Simulation summary

1. GeNiO₃ (No. 155): HSE enthalpy of formation -1.59 eV/atom
2. Al₂Si₃Zr₅ (No. 166): r²SCAN+D3(BJ)-ATM enthalpy of formation -0.47 eV/atom
3. NiPtAgCuGa4 (Pmm2): SOGGA enthalpy of formation -0.22 eV/atom
4. AuSnZr (No. 194): SCAN+rVV10 (remark: doubtful: it includes the strain energy of another functional's geometry) enthalpy of formation -0.62 eV/atom
5. Fe₇InN₂ (No. 225): PET-OMat-S (machine-learned potential) enthalpy of formation -0.04 eV/atom
6. HfGeO₄ (hafnium germanate) (No. 12): SevenNet-0+D3(BJ) (machine-learned potential) enthalpy of formation -2.62 eV/atom
7. Pd₅Ti₂Zr (No. 139): r²SCAN+D3(BJ) enthalpy of formation -0.66 eV/atom
8. Ge₄Pd₂Pt (No. 166): HSE enthalpy of formation -0.39 eV/atom
9. Ag₂Al₃CuMo₂ (No. 99): DFT-LDA (remark: doubtful: it includes the strain energy of another functional's geometry) enthalpy of formation 0.10 eV/atom
10. Ge₂O₆SrZn (No. 148): GGA-PBEsol enthalpy of formation -1.99 eV/atom
11. In2CuVS4 (Amm2): MACE-MPA-0 (machine-learned potential) (remark: doubtful: it relaxed to a cell whose proportions differ from the given one's by over 8%) enthalpy of formation -0.43 eV/atom
12. Ba2Bi2S7 (Imma): MACE-MPA-0 (machine-learned potential) enthalpy of formation -0.75 eV/atom
13. CaMg2Au2 (I4/mmm): r²SCAN enthalpy of formation -0.66 eV/atom
14. TlLiZnS2 (I-4m2): GGA-PBEsol enthalpy of formation -0.79 eV/atom
15. KSrAs (P4/nmm): HSE enthalpy of formation -0.87 eV/atom
16. Al₃Co₄Ge (No. 47): PET-OMat-S (machine-learned potential) enthalpy of formation -0.48 eV/atom